Ba3Cr2O8 (R-3m)
functional: r2SCAN+D4
remark: in its own antiferromagnetic order
net magnetization: 0.00 μB/atom

AlCCr2 MAX phase
functional: LAK
remark: in its own antiferromagnetic order
net magnetization: 0.00 μB/atom

CeO4P (P21/c, #14)
functional: rev-vdW-DF2
net magnetization: 0.17 μB/atom

red bronze KMo3O9 (C2/m, #12)
functional: vdW-DF2
net magnetization: 0.00 μB/atom

Mn5Si3O12 (Ia-3d)
functional: vdW-DF2
net magnetization: 0.15 μB/atom

C15 HfZn2 (Fd-3m)
functional: r2SCAN0
net magnetization: 0.42 μB/atom

layered perovskite O4RuSr2
functional: r2SCAN+rVV10
net magnetization: 0.03 μB/atom

Cl4CuRb2 (Cmce, #64)
functional: PBE+D3
remark: in its own antiferromagnetic order
net magnetization: 0.00 μB/atom

B27 BFe
functional: PBEsol
net magnetization: 0.56 μB/atom
experiment: saturation moment per atom = 0.56 μB (extrapolated to 0 K)

NiO6Ta2 (P42/mnm, #136)
functional: r2SCAN+D4
remark: in its own antiferromagnetic order
net magnetization: 0.00 μB/atom

AlB2-type B2Cr
functional: BEEF-vdW
remark: in its own antiferromagnetic order
net magnetization: 0.00 μB/atom

orthorhombic MnO3Tb
functional: HSE06+D3
remark: in its own antiferromagnetic order; 4f moments left out
net magnetization: 0.00 μB/atom